Simulation summary

Calculations on anti-Ruddlesden–Popper Ca4As2O (I4/mmm) with DFT (PBEsol) yield an electron effective mass of 0.25 electron masses.